Computed values

* amorphous InGaZnO4 (cooled at 3 K/ps), O atom (bonded to 3 In and 1 Ga; 3.37 Å from the defect) at interstitial H (charge -1; as H on metal; nearest metals In at 1.7 Å, Zn at 2.5 Å, Ga at 2.7 Å, Ga at 2.7 Å and Ga at 3.6 Å): r2SCAN (remark: such values missed their lab check; a learned potential made the glass; usually not the lowest form at this charge; includes a lasting rearrangement of the glass) electric quadrupole coupling constant C_Q of the O-17 nucleus 2.90 MHz, electric field gradient asymmetry parameter 0.75